First-principles data

According to r²SCAN, SnCs4GeCl12 (R-3m) has an a of 7.366 angstrom, a lattice constant c of 36.03 angstrom, a D_calc of 3.378 g/cm³, an avg. NN distance r_NN of 2.671 angstrom and a mean nearest-neighbour (NN) separation for chlorine of 2.386 angstrom.
According to HSE, Sc2O3 (R3m) has a calculated E_g^dir of 5.325 eV. Experiment gives Sc2O3 (Ia-3) a band gap of 5.9 eV (single crystal).
According to PET-OMAD-S (machine-learned potential), the (11-20) surface plane of Si3C (R3m) (13.2 Å thick layer) has a γ_surf of 0.83 J m-2.
According to revPBE+D3(BJ), the (110) surface plane of orthorhombic tridymite (SiO2) (C2221) (4.4 Å thick layer) has an E_vac − E_CBM of 2.79 eV. Experimentally, SiO2 (amorphous) has an electron affinity of 0.9 eV (298 K).
At the r²SCAN level, the (001) surface plane of rutile VO2 (4.3 Å thick layer) (remark: doubtful: it includes the strain energy of another functional's geometry) shows a γ_surf of 1.77 J m-2.
At the GGA-PBE level, a thin film exposing the (11-20) face of TaN (thickness of about 10 Å, with substitution of the outermost Ta by Nb) shows a DOS near E_F (about ±0.2 eV) of 0.446 states/eV per atom.
According to PBE+D3(BJ), a Bi substitutional on Pb in 2H-PbI2 (biaxial ε_∥ = -0.75% on (0001), doping level 1/9) has an a of 4.524 angstrom, a lattice constant c of 6.980 angstrom, a mean dopant-site bond length (CN = 6) of 3.175 angstrom and a relative change in volume per atom of -0.671 %.
According to HSE06@PBE, a Se substitutional on S in a sheet of SiS2 (1 in every 24 substituted) has an E_vac − E_CBM of 3.41 eV.
According to r²SCAN, the (100) surface of TiSiO4 (C2/m) (13.3 Å film) has a valence band maximum below the vacuum level of 6.02 eV.
According to r²SCAN, B2 AlNi (Pm-3m) has a DOS near E_F (about ±0.4 eV) of 0.410 states/eV per atom.
According to GGA-PBEsol, the (110) surface of OsRuB4 (Pmm2) (7.3 Å film) has an avg. NN distance r_NN of 1.890 angstrom, a slab thickness d between the centres of the outermost atoms of 5.615 angstrom and a minimum interatomic distance of 1.746 angstrom.
According to r²SCAN, the (100) surface plane of PtCoSi2 (Pmn21) (6.8 Å thick layer) has a DOS near E_F (about ±0.2 eV) of 0.496 states/eV per atom.
At the GGA-PBE level, AlGaPSb (R3m) shows a DOS near E_F (about ±0.4 eV) of 0.053 states/eV per atom.
At the GGA-PBEsol level, Ni2GeSi (P21/m) shows an average volume per atom of 12.5 Å3/atom.
At the PBE+D3(BJ) level, a free-standing 2D crystal of ZrHf2Se6 (P-31m) (1 monolayer) shows a valence band maximum below the vacuum level of 5.48 eV.
According to DFT-LDA, the (010) surface plane of lautite (CuAsS) (Pnma) (7.7 Å thick layer) has a calculated VBM–CBM gap of 0.00 eV.